Calculated properties

Compound & Space group & Case & Method & Result \\
\hline
double perovskite MoZnBa$_2$O$_6$ & - & - & PBEsol & onset of strong absorption (10 per μm) 2.655 eV; reflectance at 589 nm 20.72 %; refractive index at 589 nm 2.671; extinction coefficient at 589 nm 0.000; refractive index at 193 nm 2.356; extinction coefficient at 193 nm 0.821 \\
triclinic C$_8$H$_6$I$_4$ & No. 2 & at 1.5 GPa & r2SCAN+D3(BJ) & volume 15.2 Å³/atom \\